Simulation summary

According to SevenNet-0 (machine-learned potential), CaTiGe$_2$O$_7$ (C2) has a volume per atom of 12.8 Å3/atom.
According to rVV10, C$_2$H$_6$N$_4$S$_2$ (P2$_1$/c) has a volume per atom of 10.6 Å3/atom.
According to r2SCAN, In$_3$Ga$_4$SbAs$_6$ (R3m) has a volume per atom of 26.1 Å3/atom.
At the r2SCAN level, TaTiRh$_2$ (P4/mmm) shows a volume per atom of 15.5 Å3/atom.
At the r2SCAN level, Sn$_3$Te$_4$ (C2/m) (pressure: 4.5 GPa) shows a volume per atom of 30.3 Å3/atom.
At the PBEsol level, VMoB$_2$ (P$\bar{1}$) shows a volume per atom of 9.6 Å3/atom.
According to r2SCAN, BaHfSb$_2$O$_8$ (C2/m) (-1.5% (001) biaxial strain) has a volume per atom of 16.6 Å3/atom.
According to r2SCAN, Sr2TaO4 (I4/mmm) (+1.5% uniaxial strain along [100]) has a volume per atom of 14.8 Å3/atom.
According to PBEsol, Ca$_4$Ni$_4$Al (C2/m) (+0.75% (010) biaxial strain) has a volume per atom of 20.0 Å3/atom.
At the PBEsol level, MnCoZn2 (I4/mmm) shows a volume per atom of 12.2 Å3/atom.
According to LDA, CsTaSb$_2$O$_8$ (C2/m) has a volume per atom of 17.9 Å3/atom.
According to PBEsol, MgBe$_3$Se$_4$ (P$\bar{4}$3m) (+3% (001) biaxial strain) has a volume per atom of 19.6 Å3/atom.
At the PET-OMat-S (machine-learned potential) level, Ir7Pd2 (P-31m) shows a volume per atom of 14.7 Å3/atom.
At the MACE-MPA-0 (machine-learned potential) level, Hf2TaMn3 (R-3m) shows a volume per atom of 15.8 Å3/atom.
According to r²SCAN-L, Ru$_5$InAl$_4$ (P4/mmm) has a volume per atom of 14.1 Å3/atom.
According to r2SCAN, Ti$_6$RhPd (Pm$\bar{3}$) has a volume per atom of 15.8 Å3/atom.